| Compound | Space group | Case | Theory | Remark | Result |
|---|---|---|---|---|---|
| Bi2GeSeTe3 | - | sheet | r²SCAN+rVV10 | doubtful | valence band maximum below the vacuum level 4.92 eV |
| tetragonal MnFeNi2 intermetallic | I4/mmm | - | DFT-PBE | - | D_calc 8.032 g/cm3; ⟨dNN⟩ 2.529 Å; cell parameter a 3.696 Å; cell parameter along the c axis 6.907 Å; avg. distance from Ni to its 8 NNs 2.529 Å |